Calculated properties

amorphous Fe56Nb16Si16Ta12 / r2SCAN meta-GGA (remark: a learned potential made the glass) / volumetric mass density 8.84 g cm⁻³
a-SiO₀.₄₉N / r2SCAN+rVV10 (remark: a learned potential made the glass) / volumetric mass density 2.83 g cm⁻³